DFT results

Compound, Space group, Theory, Result
AuSnZnZr, "Pmmm, #47", r²SCAN, 11 component of the elastic stiffness tensor in Voigt notation 180 GPa; 12 component of the elastic stiffness tensor in Voigt notation 94.1 GPa; 13 component of the elastic stiffness tensor in Voigt notation 77.8 GPa; 22 component of the elastic stiffness tensor in Voigt notation 184 GPa; 23 component of the elastic stiffness tensor in Voigt notation 94.4 GPa; 33 component of the elastic stiffness tensor in Voigt notation 161 GPa
sanbornite (barium disilicate), -, r²SCAN, electron mass parallel to the c-axis 0.48 m_e; electron effective mass me* along the a direction 0.49 m_e; electron effective mass along the b axis 0.50 m_e
BaCuTe2, "P4/nmm, #129", HSE06, theoretical Eg (with SOC) 0.00 eV
C3H8INO2, P21/c, r2SCAN+rVV10, theoretical minimum direct band gap 4.18 eV; theoretical Eg (with SOC) 3.97 eV
Hf2MoRu, "P4/mmm, #123", r²SCAN, Hf 5d orbital occupancy per atom 2.9; EF-referenced center of mass of the occupied Hf 5d partial DOS -1.99 eV; Mo 4d orbital occupancy per atom 5.4; EF-referenced center of mass of the occupied Mo 4d partial DOS -1.48 eV; Ru 4d orbital occupancy per atom 7.3; EF-referenced center of mass of the occupied Ru 4d partial DOS -2.21 eV
BrErO4W, "P-1, #2", r²SCAN, average electron effective mass 1.70 m_e
CuScZr2, "Immm, #71", r²SCAN, hyperbolic bandwidth 0.00 eV; average imaginary part of the interband relative permittivity (800–2500 nm) 38
GeMnPt, "P-6m2, #187", r²SCAN, Fermi-level DOS including spin-orbit effects 0.32 per eV per atom
Gd2NpN4, Pbam, r2SCAN shifted to the HSE06 gap, theoretical absorption edge offset above Eg 0.82 eV; lowest photon energy with direct absorption coefficient α_dir ≥ 10 μm⁻¹ 3.50 eV; absorption coefficient at 589 nm from direct transitions 0.00 per μm; η_max of an ideal 0.5 μm thick solar cell (direct transitions only) 5.3 %
GaPdY, "P-62m, #189", r²SCAN, absorption cross section per unit volume of a small sphere in water from 400 to 700 nm 17 μm²/μm³; absorption cross section per unit volume of a small sphere in water from 700 to 1350 nm 6.7 μm²/μm³
Fe2Ni9Al, P4/mmm, r²SCAN, distance between the nearest iron and nickel atoms 2.47 angstrom; Ni–Ni nearest-neighbor distance 2.47 angstrom; distance between the nearest nickel and aluminum atoms 2.49 angstrom
titanium oxysulfate, "Pnma, #62", HSE06, theoretical energy band gap 3.71 eV